Simulation summary

Ca$_2$K$_3$Cl$_7$ [I4/mmm] by revPBE+D3(BJ) => volume 31.2 Å³ per atom
NbMo$_2$Ge$_6$ [C222] by DFT (PBE) => density of states within about 0.2 eV of the Fermi level 0.405 states/eV per atom